Crystal & System & Method & Remark & Result \\
\hline
hydroxylated monoclinic HfO2(-111) surface (2.3 terminal OH/nm², 2.3 bridging OH/nm²) & - & r²SCAN ΔSCF on r²SCAN+rVV10 geometries & its lab check passed, but had no case like this & interior O 1s BE (depth ≈ 5 Å, vs. E_vac, one-point calibration to experiment) 535.20 eV \\
α-cristobalite SiO2(101) with 4.9 single silanols per nm² & O atom (in C6H15HfO3; bonded to C and Hf; one of 2 alike) of the adsorbed product of the step O-Hf(OiPr)3* + H2O → O-Hf(OH)(OiPr)2* + iPrOH (earlier: Hf(OiPr)4 monomer binds at O-H and loses OiPr as iPrOH), coverage 0.61 per nm² & PBEsol ΔSCF on r²SCAN+rVV10 geometries & its lab check passed, but had no case like this; the product may have lower forms & O 1s BE (vs. E_vac of the adsorbate-free surface, one-point calibration to experiment) 536.94 eV; ΔBE(O 1s) vs. the substrate peak -1.01 eV \\
clean α-Al2O3(0001) surface & surface O atom (bonded to 3 Al, and to Hf of the adsorbate; 0.2 Å below the adsorbate-free surface's top heavy atom; one of 2 alike) beside the adsorbed product of the step HfCl3* → HfCl2* + Cl* (earlier: HfCl4 dissociates at its bond to Cl), 0.73 nm⁻² coverage & HSE06 ΔSCF on r²SCAN+rVV10 geometries & its lab check passed, but had no case like this; the product may have lower forms & O 1s BE (vs. E_vac of the adsorbate-free surface, one-point calibration to experiment) 536.25 eV; ΔBE(O 1s) vs. the substrate peak 1.02 eV \\